r²SCAN+rVV10 run on TiCu2Al [Fm-3m], Ni substituting for Cu, 1 in 16 finished: substitutional energy = -0.72 eV
PBEsol run on RuIr3 [P6_3/mmc], Co incorporated on the Ru sublattice, 1-in-6 replacement finished: substitutional energy = 0.11 eV
HSE06 run on Ca2Ru3O8 [P1], Sb incorporated on the Ru sublattice (site 2 of 3), 1-in-6 replacement (remark: doubtful: it includes the strain energy of another functional's geometry) finished: substitutional energy = -1.73 eV
r2SCAN run on Ca2MgZn4Ge3 [P-4m2], Ag substituting for Mg, 1 in 4 finished: substitutional energy = 0.22 eV
r²SCAN+D3(BJ)-ATM run on La3InO6 [Cmc2_1], P incorporated on the O sublattice (site 4 of 4), 1-in-24 replacement (remark: doubtful: it includes the strain energy of another functional's geometry) finished: substitutional energy = 5.65 eV
PET-OMat-S (machine-learned potential) run on CrPt2Al4 [C2/m], Ge substituting for Al (11-fold site), 1 in 24 finished: substitutional energy = 1.06 eV
SCAN+rVV10 run on trigonal GST147, Y incorporated on the Sb sublattice (site 1 of 2), 1-in-12 replacement (remark: doubtful: it includes the strain energy of another functional's geometry) finished: substitutional energy = -3.34 eV
r2SCAN run on TaMo3Ge7Si [Pm], W incorporated on the Mo sublattice (next to 9 Ge), 1-in-6 replacement finished: substitutional energy = 0.61 eV
r²SCAN+SOC run on Yb2CN2O2 [P-3m1], S incorporated on the N sublattice, 1-in-8 replacement (remark: doubtful: it includes the strain energy of another functional's geometry) finished: substitutional energy = 0.35 eV
r2SCAN run on ε-tantalum(III) nitride [P-62m], Li incorporated on the Ta sublattice (6-fold site), 1-in-18 replacement (remark: doubtful) finished: substitutional energy = 1.60 eV
r2SCAN run on rock salt neptunium mononitride, Hf incorporated on the Np sublattice, 1-in-16 replacement (remark: doubtful) finished: substitutional energy = -0.77 eV
SevenNet-0 (machine-learned potential) run on Sr5CaZn6 [C2/m], Hf substituting for Sr (site 3 of 3), 1 in 15 finished: substitutional energy = 0.48 eV
PBEsol run on MgHOF [Pnma], N incorporated on the O sublattice, 1-in-8 replacement finished: substitutional energy = 5.43 eV
PBEsol run on SrIr2P2 [P3_2], Ni incorporated on the Ir sublattice (site 2 of 2), 1-in-18 replacement finished: substitutional energy = 0.52 eV
PBEsol run on 2H-CuAlO2 [P63/mmc], Bi substituting for Cu, 1 in 8 finished: substitutional energy = 1.15 eV
MACE-MPA-0 (machine-learned potential) run on L12 TiIr3 [Pm-3m], Ta incorporated on the Ti sublattice, 1-in-8 replacement finished: substitutional energy = 0.13 eV